Simulation summary

Q: What does DFT-PBE give for a sheet of WMoTe3S?
A: The mixing enthalpy ΔH_mix with respect to WMoTe4 and WMoS4 in the same 2D structure is 28.55 meV atom⁻¹.

Q: What does DFT-PBE give for an ultrathin sheet of WMoTeS3?
A: The mixing enthalpy ΔH_mix with respect to WMoTe4 and WMoS4 in the same 2D structure is 29.12 meV atom⁻¹.